Calculated properties

- Pt2Ti2S6TeSe [Cm], on the lattice of Sn2Pt2S6TeSe: PBEsol (remark: doubtful: the gap is so narrow that the bands may be crossed or inverted) calculated smallest direct gap 0.271 eV